First-principles data

DFT (r2SCAN) gives Pt on Si's site next to interstitial H in diamond cubic Si (Fd-3m) (charge 0, Cs symmetry, atom: the defect's H, with 1 Pt as neighbours) a highest local vibrational mode (LVM) frequency with only this atom allowed to move of 1986 1/cm, a ν̃_E (intermediate-stiffness axis, all other atoms fixed) of 557 1/cm and an Einstein-oscillator wavenumber ν̃_E for one atom vibrating along its axis of smallest force constant in an otherwise rigid lattice of 552 1/cm.